Simulation summary

Compound, Symmetry, Case, Functional, Result
ZrTa₂Ti₃Sn₃, #38, on the lattice of Hf2ZrTi3Sn3, DFT (r2SCAN), bulk modulus 110 GPa
ordered AgGe₀.₅Si₀.₅Te₂, #42, -, hybrid DFT (HSE06), longest distance from Te to its first shell of neighbours 2.923 Å
VRe₈, #139, -, DFT (PBEsol), density of states within about 0.2 eV of the Fermi level 0.964 states/eV per atom
AgCu₄NiBi₂, #6, -, SCAN, calculated band gap 0.00 eV